RbYTe2 (P63/mmc) by r2SCAN+rVV10 => ρ 4.85 g cm⁻³, ΔE vs. competing phases -137 meV/atom, E_coh per atom 4.20 eV atom⁻¹
Fe6CoGe(0001) surface (R-3m) by BEEF-vdW, on RPBE's structures => E_ads(O) from BEEF-vdW -0.43 eV